Computed values

We ran PBE+U on orthorhombic InO₄RbV (No. 44) and found that its max. atomic spin moment ms is 0.940 Bohr magnetons.
We ran DFT (LDA) on monoclinic SSeTe₂V₂ (No. 8) and found that its D(E) averaged from about 0.4 eV below to about 0.4 eV above EF is 0.713 states/eV per atom, its spin polarisation near the Fermi level is -13.67 % and its max. atomic spin moment ms is 0.706 Bohr magnetons.
We ran DFT (LDA) on hexagonal GaLa₂Ni₈Zn (No. 187) and found that its formation enthalpy is -0.4 eV atom⁻¹.
We ran DFT (PBEsol) on orthorhombic MoTi (No. 65) and found that its D(E) averaged from about 0.2 eV below to about 0.2 eV above EF is 1.152 states/eV per atom and its mean magnitude of the group velocity on the Fermi surface is 4.621 10⁵ m/s.
When B2NP (R3m) (+2% biaxial strain in the (0001) plane) is calculated with DFT (LDA), the energy difference ΔE with respect to the unstrained lattice is 11.02 meV atom⁻¹ and the average in-plane normal stress (+ tensile, − compressive) is 10.13 GPa.
When monoclinic ordered W₀.₅Mo₀.₅O₃ (No. 6) is calculated with r²SCAN+rVV10, the calculated Eg is 1.6 eV.
When Ti8CN7 (Cmmm) (+2% biaxial strain in the (001) plane) is calculated with PET-OMat-S (machine-learned potential), the energy difference ΔE with respect to the unstrained lattice is 13.16 meV atom⁻¹ and the average in-plane normal stress (+ tensile, − compressive) is 10.33 GPa.
We ran DFT (PBEsol) on tetragonal O₆PbSnTi₂ (No. 123) (under 4.5 GPa) and found that its volume per atom is 12 Å^3/atom.
When tetragonal aluminum tantalate (No. 119) (biaxial ε∥ = -1%, (001) plane) is calculated with GW (G0W0@PBE), the calculated Eg is 4.0 eV.
We ran SevenNet-l3i5 (machine-learned potential) on orthorhombic Cd₇S₃Se₂Te₂ (No. 44) and found that its lowest optical phonon frequency at Γ (imaginary shown as negative) is 24.09 cm^-1.
When SnSi5Ge6 (P-4m2) (+3.38% shear strain between [110] and [001]) is calculated with DFT (PBE), the energy difference ΔE with respect to the unstrained lattice is 4.874 meV atom⁻¹ and the shear stress is 1.989 GPa.
We ran PET-OMAD-S (machine-learned potential) on WTi4C5 (R-3m) (+3% biaxial strain in the (10-10) plane, other dimensions held) and found that its energy difference ΔE with respect to the unstrained lattice is 32.81 meV atom⁻¹ and its average in-plane normal stress (+ tensile, − compressive) is 16.35 GPa.